First-principles data

* berlinite AlPO4 in P3121, +1% biaxial strain in the (0001) plane: PBE+D3(BJ) calculated smallest direct gap 5.556 eV
* Sc₂O₃ in R3m, -1% [11̄00] uniaxial strain: DFT (PBEsol) mean transverse strain 0.403 %
* ZrTiSn₂S₈, 2D sheet, both in-plane lattice constants changed by +0.75%: DFT (PBE) ionization potential 6.9 eV
* EuZnAlP2 in P2/m: DFT (PBEsol) (remark: doubtful) density of states within about 0.4 eV of the Fermi level 0.489 states/eV per atom, spin polarisation near the Fermi level 44.71 %
* MoPd₂Co₃Si₃ in Amm2: WC (remark: doubtful: it includes the strain energy of another functional's geometry) energy of formation -0.5 eV per atom
* hcp Ru in P63/mmc, +1% biaxial strain in the (0001) plane, other dimensions held: optB88-vdW lowest optical phonon at the zone centre (negative if imaginary) 182.5 cm⁻¹
* Co5Cu3 in Fmm2, -0.5% biaxial strain in the (010) plane: DFT (PBEsol) lattice constant a 4.903 Å, lattice constant b 8.163 Å, lattice constant c 8.536 Å, density 9.436 g/cm³, mean distance to the nearest neighbour 2.445 Å, shortest distance from Cu to its first shell of neighbours 2.440 Å
* ZrTi₂N₃ in P3̄m1, at a pressure of 7.5 GPa: DFT-LDA density of states within about 0.2 eV of the Fermi level 0.333 states/eV per atom